DFT results

## Co3NiCu3Ag (P-6m2)
LAK results
remark: doubtful: it includes the strain energy of another functional's geometry
ΔE_f: 0.3 eV/atom

## Sc2InGaO6 (P-3m1)
AM05 results
ΔE_f: -2.5 eV/atom